Simulation summary

| crystal | space group | theory | result |
|---|---|---|---|
| Cr₃Ni₂Rh₃ intermetallic | #71 | r²SCAN | plasma energy ħω_p 3.69 eV; RMS Fermi velocity 2.76 ×10⁵ m/s; ρ0λ product 11.1 ×10⁻¹⁶ Ω m²; ωp,min 2.04 eV; maximum plasma frequency 4.41 eV; best-axis ρλ 8.00 ×10⁻¹⁶ Ω m² |
| Ca₂MgNi₃As₄ (calcium magnesium nickel arsenide) | #115 | r²SCAN | mean atoms-in-molecules (AIM) basin volume for Ca 13.5 Å³; mean atoms-in-molecules (AIM) basin volume for Mg 5.8 Å³; mean atoms-in-molecules (AIM) basin volume for Ni 15.0 Å³; mean atoms-in-molecules (AIM) basin volume for As 24.0 Å³ |
| LaSc₂O₄ (lanthanum scandium oxide) | #227 | r²SCAN | La 5d partial density of states at the Fermi level per eV per La atom 0.29; La 4f partial density of states at the Fermi level per eV per La atom 0.38; Sc 3d partial density of states at the Fermi level per eV per Sc atom 0.81; O 2p partial density of states at the Fermi level per eV per O atom 0.045 |
| C24H20Cl2N4 | P-1 | r2SCAN+rVV10 | average net Bader charge per C atom 0.19 e; average net Bader charge per H atom 0.05 e; average net Bader charge per N atom -1.27 e; average net Bader charge per Cl atom -0.23 e |
| Ag₉Zn₂Ga intermetallic | #123 | r²SCAN | plasma energy ħω_p 7.69 eV; RMS Fermi velocity 11.6 ×10⁵ m/s; ρ0λ product 10.0 ×10⁻¹⁶ Ω m²; ωp,min 7.41 eV; maximum plasma frequency 7.83 eV; best-axis ρλ 9.62 ×10⁻¹⁶ Ω m² |
| C₃₄H₃₀N₂NiO₁₂ | #2 | r2SCAN+rVV10 shifted to the HSE06 gap | refractive index n (λ → ∞) 1.78; optical permittivity ε_opt 3.18; index of refraction at 589 nm 1.85; birefringence Δn at long wavelengths 0.241; birefringence at 589 nm 0.274; Abbe's number 15 |
| Rb3Ti3P7S25 | P63 | r2SCAN+rVV10 | hydrostatic pressure coefficient of the energy gap 22.1 meV/GPa; theoretical band-gap deformation potential dE_g/d ln V -0.34 eV; theoretical V(∂Eg^dir/∂V) -0.34 eV; bulk modulus (K) 15.5 GPa |
| CsNaRuCl₆ (cesium sodium ruthenium chloride) | #5 | HSE06 | theoretical smallest direct gap 1.89 eV |
| Cs₂Ce₂US₆ (cesium cerium uranium sulfide) | #12 | r2SCAN+rVV10 | distance to the convex hull 24 meV atom⁻¹; E_coh per atom 5.19 eV/atom; crystal density 4.41 g/cm3; E_form (SOC) -2.032 eV/atom |
| YIr₃P (yttrium iridium phosphide) | #107 | r²SCAN | electric field gradient (EFG) Vzz at yttrium nuclei 3.96 ×10²¹ V/m²; Y quadrupolar asymmetry parameter ηQ 0.00; electric field gradient (EFG) Vzz at phosphorus nuclei -4.19 ×10²¹ V/m²; P quadrupolar asymmetry parameter ηQ 0.00 |
| beta-AgBiSe₂ | - | r²SCAN | mean atoms-in-molecules (AIM) basin volume for Ag 19.9 Å³; mean atoms-in-molecules (AIM) basin volume for Bi 23.8 Å³; mean atoms-in-molecules (AIM) basin volume for Se 27.9 Å³ |
| P2-NaCoO₂ | #194 | r2SCAN+U | distance to the convex hull 13 meV atom⁻¹; crystal density 5.06 g/cm3 |